- monoclinic Ca1 F5 Ti1 [C2/c, monoclinic]: HSE06, on the structure from r²SCAN+U high-frequency dielectric constant 2.09
- tetragonal In4 Sb2 Se1 Sn1 [I-42m, tetragonal]: r²SCAN+rVV10 volume 33.6 Å³ per atom